First-principles data

Crystal  Space group  Case  Functional  Remark  Result
vanadium aluminium carbide  #194  Ga-on-Al substitution  RPBE on r2SCAN geometries  not checked against measurements  solution energy (against bulk Ga and bulk Al) 0.05 eV
amorphous In-Ga-Zn oxide (In:Ga:Zn = 2:1:3)  -  Zn atom (neighbours O at 1.98, 2.02, 2.05 and 2.36 Å; H at 1.72 Å; nearest metal Zn at 2.93 Å; 1.72 Å from the defect) at two interstitial H from a split H2 (charge 0; as one H on metal and a hydroxyl; the metals nearest to either H are Zn at 1.7 Å, Zn at 1.8 Å, Zn at 2.2 Å, In at 2.6 Å and In at 2.8 Å)  HSE06 on r2SCAN geometries  such values missed their lab check; a learned potential made the glass  quadrupole coupling C_Q of ⁶⁷Zn -7.5 MHz; field-gradient asymmetry η 0.42
a free-standing (110) film of 12 cation layers cut from anatase (I41/amd) TiO2  -  with 1 HF taken up on each face per 25 Å² cell  r2SCAN+rVV10  the same calculation in HSE06 missed its lab check; sensitive to the arrangement of H; the k-mesh can miss a band edge  ionisation energy (from the bulk band edge, mean of both faces) 9.21 eV
zircon-type hafnium(IV) silicate  -  Al-on-Si substitution adjacent to a Ti-on-Hf substitution, charge +1, spin 1, about C1 symmetry, nucleus: Ti with 8 O at 1.94 to 2.35 Å, part of the defect, 4.49 Å from the atom with the most spin  PBEsol on HSE06 geometries  -  net spin on the atom (in its Voronoi cell) -0.029 electrons
GaN:In (8.33 cat%), layered hexagonal structure with the layers fixed flat  -  epitaxially strained to the (0001) plane of the wurtzite phase at -3% biaxial strain, single Ga44In4N48 SQS  PBEsol  not checked against measurements  lattice constant a 3.115 Å; lattice constant c 5.928 Å
CHCHO adsorbed on the Ir (100) facet  -  -  optB88-vdW//rev-vdW-DF2  the same calculation in rev-vdW-DF2 missed its lab check  formation energy (against CH4(g), H2O(g) and H2(g)) 1.53 eV
alpha-quartz germanium(IV) oxide  #152  Mg-on-Ge substitution, net spin moment: 0 μB for charge 0, 1 μB for charge -1, metastable defect configuration for charge 0  r²SCAN  it has rearranged away from the named sites; a lower electronic state was found; one vibration describes it poorly; such barriers missed their lab check, and real ones can be far lower  classical capture barrier from the configuration-coordinate curves (hole capture at charge -1) 0.00 eV
near-interface V_Si for HfO2/SiO2 on Si0.75Ge0.25(001) with the in-plane lattice constant of Si  -  IF 1, upper (001) Si0.75Ge0.25 face against SiO2, depth 7.3 Å in Si0.75Ge0.25, NN: 2 Ge, 2 Si  r²SCAN  one site in one model; shallow levels aren't counted  stable charge with the Fermi level at the VBM of Si0.75Ge0.25 0.00 e; stable charge with the Fermi level at the CBM of Si0.75Ge0.25 -2 e